Computed values

Calculations on the Hg_Ga defect in Nb4InGaB2 in P-6m2, #187 (1 in 4) with r2SCAN meta-GGA yield a substitution energy of 1.12 eV.